Sr2HfSnO6 [P4/mmm] by PBE (remark: doubtful: it includes the strain energy of another functional's geometry) -> formation enthalpy -2.87 eV/atom
GaIn$_3$Se$_3$S, free-standing 2D crystal, biaxially strained in plane by +0.75% by r²SCAN -> electron effective mass m* 0.20 m₀